r2SCAN gives CaFe2O4-type SrSc2O4 a magnetic moment of 0.00 μB per atom.

r2SCAN+rVV10 gives KH3PO4F [P63] a magnetic moment of 0.00 μB per atom.

r2SCAN predicts that ZrO2 [I4/m] has a magnetic moment of 0.00 μB per atom.

HSE06 predicts that CaY2S4 [Pnma] has a magnetic moment of 0.00 μB per atom.

r2SCAN+rVV10 predicts that CsTlHgSe2 [Pmc21] has a magnetic moment of 0.00 μB per atom.

r2SCAN predicts that Rb3NiO3 [C2/m] has a magnetic moment of 0.00 μB per atom.

r2SCAN+rVV10 predicts that CsAuI4 [P21/c] has a magnetic moment of 0.00 μB per atom.

r2SCAN+rVV10 gives FeVI [P-3m1] a magnetic moment of 0.25 μB per atom.

PBE predicts that TlI-type TlCl [Cmcm] has a magnetic moment of 0.00 μB per atom.

r2SCAN predicts that RbLiTe [P63/mmc] has a magnetic moment of 0.00 μB per atom.

r2SCAN+U+rVV10 predicts that V2O3F [Imma] has a magnetic moment of 0.50 μB per atom.

PBE gives VMnSi4 [P4/mmm] a magnetic moment of 0.00 μB per atom.

r2SCAN+U predicts that K2CrI4F [P4/mmm] has a magnetic moment of 0.00 μB per atom.

r2SCAN gives ScCuBeP2 [P3m1] a magnetic moment of 0.00 μB per atom.

r2SCAN+rVV10 predicts that PtBi2 [P31m] has a magnetic moment of 0.00 μB per atom.

r2SCAN+U gives Co3O2(BO3) [P2/m] a magnetic moment of 0.33 μB per atom.

r2SCAN predicts that AlHfF7 [P21] has a magnetic moment of 0.00 μB per atom.

rev-vdW-DF2 gives HgCl2 [P-3m1] a magnetic moment of 0.00 μB per atom.

r2SCAN predicts that V5W7Os4 [P2] has a magnetic moment of 0.00 μB per atom.

PBE predicts that TaRe2 [I4/mmm] has a magnetic moment of 0.00 μB per atom.

r2SCAN+rVV10 predicts that Ca3AlAs3 [Pnma] has a magnetic moment of 0.00 μB per atom.

PBE predicts that L12 Mg3Sn has a magnetic moment of 0.00 μB per atom.

r2SCAN predicts that RbLu2F7 [P-31c] has a magnetic moment of 0.00 μB per atom.

r2SCAN+rVV10 gives LiCaBN2 [P4/nmm] a magnetic moment of 0.00 μB per atom.